| Crystal | Space group | Case | Method | Remark | Result |
|---|---|---|---|---|---|
| MgFeGaO4 | Ccc2 | - | DFT (r2SCAN) | - | net spin moment 0.00 μB/atom |
| TiSi3C4 | P3m1 | - | GFN1-xTB (tight binding) | - | calculated band gap 0.69 eV |
| L10 AlTi | - | -2.4% equibiaxial strain in (100) | MEAM (force field) | without LO-TO splitting | maximum zone-center phonon frequency (no LO-TO splitting) 405 1/cm |
| GeSiCSn | P3m1 | - | DFT (PBE) | - | density of states N(E) averaged over approximately E_F ± 0.2 eV 0.061 states/eV per atom |
| IrLi2S3 | C2/m | - | DFT (PBEsol) | - | density of states N(E) averaged over approximately E_F ± 0.4 eV 0.579 states/eV per atom |
| Ba2SrTi3O9 | P3m1 | - | rigid-ion Morse (force field) | doubtful | G_VRH 89.52 GPa; modulus of elasticity (Hill average) 227.3 GPa; c11 311.1 GPa; c12 104.0 GPa; c13 78.61 GPa; c33 334.9 GPa |
| VTi3Si4 | Pm | external pressure of 20 GPa | PET-OMat-S (machine-learned potential) | - | average volume per atom 13.0 Å³/atom |
| La2SrP2Cl2 | Cc | +1% equibiaxial strain in (001) | DFT (PBEsol) | - | lattice constant a 9.198 Å; b-axis lattice constant 12.75 Å; c-axis lattice parameter 7.405 Å; mass density 4.565 g/cm^3; mean nearest-neighbour (NN) spacing 2.872 Å; shortest Cl–X distance (X in the first shell) 2.889 Å |